r²SCAN run on GeO2, (001)-oriented film, ≈11-Å-thick layer finished: electron affinity = 5.9 eV
HSE run on wurtzite InN(10-10) surface (P63mc), 15.5 Å thick finished: electron affinity = 4.9 eV; vs experiment: InN (P63mc): electron affinity 5.7 eV